DFT results

crystal & symmetry & system & method & result \\
\hline
MoB$_{3}$As$_{5}$ & No. 156 & - & DFT-r2SCAN & compression modulus 132 GPa \\
Ca$_{3}$Ta$_{2}$N$_{4}$ & No. 164 & - & DFT-PBEsol & mass per unit volume 7.17 g/cc; decomposition energy (negative if stable) 44 meV atom⁻¹; electronic density of states at the Fermi level N(E$_{F}$) 0.43 per eV per atom \\
Li$_{5}$Pd$_{4}$Pt & No. 83 & - & DFT-r2SCAN & mass per unit volume 8.47 g/cc; decomposition energy (negative if stable) 45 meV atom⁻¹; cohesive energy 3.41 eV/atom; electronic density of states at the Fermi level N(E$_{F}$) 0.38 per eV per atom \\
Zr$_{2}$WSiS$_{8}$ & No. 149 & - & r2SCAN+rVV10 & mass per unit volume 4.21 g/cc; decomposition energy (negative if stable) 109 meV atom⁻¹; cohesive energy 5.36 eV/atom; electronic density of states at the Fermi level N(E$_{F}$) 0.05 per eV per atom \\
chalcopyrite BeSiAs$_{2}$ & No. 122 & - & DFT-r2SCAN & clamped-ion dielectric permittivity ε(∞) 9.63; lowest optical phonon frequency at Γ 129 1/cm; ω$_{max}$(Γ) with LO–TO splitting 553 1/cm; highest principal value of the static permittivity tensor ε(0) 10.8 \\
Ir$_{5}$SiB$_{2}$ & No. 140 & - & DFT-PBEsol & volume 12 A^3/atom \\
LiBe$_{2}$AlS$_{4}$ & No. 82 & - & DFT-r2SCAN & computed lowest direct bandgap 3.60 eV \\
Au$_{2}$Be$_{3}$ & No. 63 & - & DFT-r2SCAN & computed E$_{g}$ 0.0 eV \\
GaZr$_{2}$TaO$_{8}$ & No. 2 & - & DFT-HSE06 & computed lowest direct bandgap 5.38 eV \\
BaSn$_{2}$Te$_{2}$Se & No. 139 & - & r2SCAN+rVV10 & net magnetization 0.0 μB per atom \\
InSiAs & No. 44 & - & Boltzmann equation in r2SCAN+rVV10 & off-diagonal share of the phonon thermal conductivity at 300 K (r2SCAN including dispersion interactions) 0.00 %; lattice thermal conductivity anisotropy ratio κ$_{max}$/κ$_{min}$ at 300 K (BTE, r2SCAN) 1.55; 300 K lattice thermal conductivity (LTC) in the lowest-κ direction from r2SCAN Boltzmann transport calculations 14.40 W/m·K; mean fractional phonon linewidth ⟨Γ/ω⟩ at T = 300 K from vdW-corrected r²SCAN 0.6 %; average lattice thermal conductivity at 300 K from the Boltzmann transport equation with r2SCAN 17.94 W/m·K \\
copper gallium sulfide & No. 29 & (320) surface plane & DFT-r2SCAN & surface energy 0.6 J/m2 \\
lanthanum molybdenum sulfide & No. 148 & - & DFT-r2SCAN & volume 19 A^3/atom \\
Ra$_{4}$SnBi & No. 123 & - & DFT-r2SCAN & mass per unit volume 6.33 g/cc; cohesive energy 2.62 eV/atom; electronic density of states at the Fermi level N(E$_{F}$) 0.278 per eV per atom \\
TaW$_{2}$ & No. 165 & - & DFT-r2SCAN & compression modulus 270 GPa \\
vanadium dioxyfluoride & No. 62 & - & r2SCAN+rVV10 & formation energy from the elements -2.7 eV/atom \\